Computed values

ordered Ga0.25Al0.75P (P-43m, No. 215), interstitial Ag (Ag_i), an ordered alloy; r²SCAN; d_min(Ag–P), q = -1: 2.33 Å